Computed values

With DFT-PBEsol, we obtain for Na2CdSnTe4 (space group I-4, no. 82) a lowest zone-centre optic mode frequency (negative when imaginary) of 21.28 cm-1.
With DFT-HSE06, we obtain for Ge2SeTe (space group R3m, no. 160) (+1.5% uniaxial strain along [1-100]) a calculated bandgap of 0.48 eV.
Calculations on Zr3V3N4 (space group R32) with DFT-r2SCAN yield a density ρ of 6.673 g/cc, a mean nearest-neighbour distance of 2.092 Å, an a-axis length of 5.275 Å, a c-axis lattice parameter of 14.95 Å and a mean V-site bond distance (CN = 4) of 2.055 Å.
With SevenNet-0 (machine-learned potential), we obtain for Ti2Pt2Ni2InAl (space group P-4m2, no. 115) (-0.5% uniaxial strain along [001]) a strain energy E_s of 0.043 meV per atom and a uniaxial stress (tension positive) of -0.182 GPa.
Calculations on costibite CoSbS with DFT-PBEsol yield a lowest zone-centre optic mode frequency (negative when imaginary) of 118.7 cm-1.
With DFT-PBEsol, we obtain for Nb6PdGa (space group Pm-3, no. 200) a ΔE_f of -0.19 eV atom⁻¹.
With DFT-HSE06, we obtain for Sr2GaTaO6 (space group I4/m, no. 87) a calculated E_g^dir of 5.694 eV.
Calculations on InGa3NSb3 (space group Cm, no. 8) with DFT-r2SCAN yield an electronic DOS in a window of about ±0.2 eV centered on the Fermi energy of 0.357 states/eV per atom.
With DFT-r2SCAN, we obtain for PbSi3CGe3 (space group Pmm2, no. 25) a lowest zone-centre optic mode frequency (negative when imaginary) of 80.76 cm-1.
With rVV10, we obtain for PdGa2S4 (space group C2/m) a V/N of 21.3 Å³ per atom.
With HISS, we obtain for VGeO4 (space group I-4, no. 82) (-3% uniaxial strain along [001]) a maximum site-projected spin moment of 0.799 μ_B, a strain energy E_s of 2.574 meV per atom and a uniaxial stress (tension positive) of -1.408 GPa.
Calculations on Nb3TeSe8 (space group C2/m, no. 12) with HSE06+D3(BJ) yield a ΔE_f of -0.62 eV atom⁻¹.
Calculations on ZrTi2N (space group Cmmm, no. 65) (on the lattice of ZrTi2O) with DFT (LDA) yield an electronic DOS in a window of about ±0.2 eV centered on the Fermi energy of 0.480 states/eV per atom and an average v_F of 3.623 10⁵ m/s.
Calculations on Si2TeS3 (space group Cm, no. 8) with optPBE-vdW (remark: doubtful: the cell and its end members may not have kept one structure) yield an energy relative to the composition-weighted average of SiS2 and SiTe2 in their Ibam forms of 24.20 meV per atom.
With LC-ωPBE, we obtain for YScAlN3 (space group P3m1, no. 156) (+1.6% uniaxial strain along [1-100]) a calculated bandgap of 6.17 eV.
Calculations on SrBiO3 (space group R3, no. 146) with DSH yield a calculated bandgap of 4.20 eV.